Simulation summary

Within r²SCAN+U, rhombohedral SnInNi2O6 in R3 is found to have a Vzz at the In nucleus of 6.51 ×10²¹ V/m², a ηQ(In) of 0.00, an In NQCC (absolute value) of 122 MHz, a frequency of the uppermost In NQR line of 20.3 MHz, a Vzz at the Sn nucleus of 4.78 ×10²¹ V/m² and a ηQ(Sn) of 0.00.
Within r²SCAN+rVV10, rhombohedral Ba3As in R-3m is found to have a Vzz at the As nucleus of 3.05 ×10²¹ V/m², a ηQ(As) of 0.00, an As NQCC (absolute value) of 22.9 MHz and a frequency of the uppermost As NQR line of 11.5 MHz.
hexagonal Co12Hf2Si7 in P-6 was studied in r2SCAN meta-GGA, where its compression modulus equals 214 GPa.
Within r2SCAN meta-GGA, Ti4CrRh3 in P4/mmm is found to have a L* of 76, a redness (a*) of 0.00, a b* of 0.00 and a CIE 1976 a,b chroma of 0.00.
Within r2SCAN meta-GGA, tetragonal AgTiZr2O in P4/mmm is found to have a Bader volume averaged over Zr sites of 16.2 Å3, a Bader volume averaged over Ti sites of 13.6 Å3, a Bader volume averaged over Ag sites of 26.3 Å3 and a Bader volume averaged over O sites of 10.1 Å3.
Within r2SCAN meta-GGA, trigonal Pd2BiSe3 in P-3m1 is found to have an enthalpy of formation of -0.3 eV atom⁻¹.
Within r2SCAN meta-GGA, tetragonal SnFeSc2C in P4/mmm is found to have an enthalpy of formation of -0.6 eV atom⁻¹.
SiTe2 in P21/c was studied in r²SCAN+rVV10 shifted to the HSE06 gap, where its zero-frequency electronic refractive index equals 2.86, its electronic dielectric constant equals 8.17, its refractive index at a wavelength of 589 nm equals 3.38, its Δn(λ → ∞) equals 0.209, its Δn(589 nm) equals 0.240 and its direct-transition absorption onset at α = 1 × 10⁴ cm⁻¹ equals 1.86 eV.
WRuAl in Cmcm was studied in r2SCAN meta-GGA, where its Vzz at the Al nucleus equals -0.50 ×10²¹ V/m², its ηQ(Al) equals 0.35, its Al NQCC (absolute value) equals 1.76 MHz and its frequency of the uppermost Al NQR line equals 0.517 MHz.
hexagonal Co3SrB2 in P6/mmm was studied in r2SCAN meta-GGA, where its Vzz at the Sr nucleus equals 23.3 ×10²¹ V/m², its ηQ(Sr) equals 0.00, its Sr NQCC (absolute value) equals 172 MHz, its frequency of the uppermost Sr NQR line equals 28.6 MHz, its Vzz at the Co nucleus equals -2.77 ×10²¹ V/m² and its ηQ(Co) equals 0.12.
orthorhombic Zn3RuBa in Imma was studied in r2SCAN meta-GGA, where its density of electronic states at εF equals 0.32 per eV per atom.
tetragonal Zn5Fe4 in I4/mmm was studied in r2SCAN meta-GGA, where its shear modulus of elasticity equals 49.9 GPa, its Young modulus equals 132 GPa, its Poisson ratio (ν) equals 0.33, its mass density equals 7.92 g/cm3, its bulk modulus (K) equals 126 GPa and its universal elastic anisotropy index equals 2.8.
tetragonal BiPd2Hf in P4/mmm was studied in r2SCAN meta-GGA, where its ρ × λ (worst axis) equals 22.2 ×10⁻¹⁶ Ω m².
tetragonal RhCoW2 in I4/mmm was studied in r2SCAN meta-GGA, where its magnetic moment per atom equals 0.0 μB/atom.
Sc4Pt2Ag3 in P-3m1 was studied in r2SCAN meta-GGA, where its reflectance at 450 nm equals 34 %, its reflectance at 550 nm equals 51 %, its reflectance at 633 nm equals 64 % and its reflectance at 650 nm equals 64 %.
AuAsSe in Pca21 was studied in r²SCAN+rVV10, where its C44 equals 40.7 GPa, its C55 equals 9.8 GPa and its C66 equals 5.6 GPa.
KLiAgF6 in C2 was studied in r²SCAN shifted to the HSE06 gap, where its zero-frequency electronic refractive index equals 1.70, its electronic dielectric constant equals 2.90, its refractive index at a wavelength of 589 nm equals 1.82, its Δn(λ → ∞) equals 0.083, its Δn(589 nm) equals 0.170 and its direct-transition absorption onset at α = 1 × 10⁴ cm⁻¹ equals 2.26 eV.
Within r²SCAN+rVV10, orthorhombic ordered HgI0.5Br1.5 in Pmm2 is found to have an average volume per atom of 34 Å^3/atom.
Within r2SCAN meta-GGA, tetragonal Zn4Ag3Mn in P4/mmm is found to have a compression modulus of 104 GPa.
monoclinic MgNa4Si2Se6 in C2 was studied in r2SCAN meta-GGA, where its splitting of the top two valence bands equals 0.10 eV.
Within r²SCAN shifted to the HSE06 gap, tetragonal CuBF5 in P4/n is found to have an ordinary-ray index of refraction at a wavelength of 589 nm of 1.41 and a refractive index for 589 nm light polarised parallel to the c-axis of 1.53.
Nb2PtSe4S2 in C2/m was studied in r²SCAN+rVV10, where its density of electronic states at εF equals 0.16 per eV per atom.
Within r²SCAN+rVV10, orthorhombic Y2LaSe3 in Immm is found to have a L* of 72, a redness (a*) of 3, a b* of 39 and a CIE 1976 a,b chroma of 39.
Within r²SCAN+rVV10, monoclinic BeTlRbCl4 in P2_1/m is found to have an average volume per atom of 27 Å^3/atom.
C5H9ClN6O2 in P21 was studied in r²SCAN+rVV10, where its hole eff. mass (8° from a) equals 1.3 m_e, its mh at 8° to the (001) plane normal equals 12 m_e and its hole effective mass along [010] equals 43 m_e.
monoclinic RhCu2Br6 in C2/m was studied in r²SCAN+rVV10, where its enthalpy of formation equals -0.5 eV atom⁻¹.
Within r²SCAN+rVV10, triclinic C10H10N2S6 in P-1 is found to have a formation energy relative to the convex hull of 194 meV per atom, a cohesive energy of 4.58 eV atom⁻¹ and a mass density of 1.72 g/cm3.
monoclinic VSr2N3 in C2/c was studied in r2SCAN meta-GGA, where its splitting of the top two valence bands equals 0.00 eV.
orthorhombic AlCuZr in Imm2 was studied in r2SCAN meta-GGA, where its Zr 4d orbital occupancy per atom equals 3.1, its centre of gravity of the occupied Zr 4d states with respect to the Fermi energy equals -1.83 eV, its Cu 3d orbital occupancy per atom equals 9.7, its centre of gravity of the occupied Cu 3d states with respect to the Fermi energy equals -3.34 eV, its Al 3p orbital occupancy per atom equals 2.6 and its centre of gravity of the occupied Al 3p states with respect to the Fermi energy equals -2.39 eV.
rhombohedral K3TeO3F3 in R3 was studied in r²SCAN shifted to the HSE06 gap, where its zero-frequency electronic refractive index equals 1.55, its electronic dielectric constant equals 2.40, its refractive index at a wavelength of 589 nm equals 1.57, its Δn(λ → ∞) equals 0.017, its Δn(589 nm) equals 0.018 and its Abbe number Vd equals 50.
Within r2SCAN meta-GGA, LiGd(CN2)2 in P21/m is found to have a spacing between the uppermost valence band and the next one of like spin of 0.17 eV.
Within r²SCAN with spin–orbit coupling, orthorhombic RbCs3OCl2 in Immm is found to have a hole-band spin splitting of 0.00 meV, a VB spin-splitting coefficient α of 0.00 eV Å, a conduction-electron spin splitting of 0.00 meV and a linear spin-splitting coefficient of the conduction band of 0.00 eV Å.